First-principles data

[PBEsol on HSE06 geometries] 4H-SiC, O_C–C_Si pair, 4H polytype, charge +1, spin 1/2, on the hexagonal site of C and the quasi-cubic site of Si, about Cs symmetry, nucleus: C with 1 C at 1.56 Å and 3 Si at 1.91 to 1.95 Å, 1.56 Å from the atom with the most spin, mean of 3 alike: isotropic ¹³C hyperfine coupling a = -14.3 MHz, axial ¹³C hyperfine coupling b (A∥ = a + 2b) = 2.55 MHz, net spin on the atom (in its Voronoi cell) = 0.030 electrons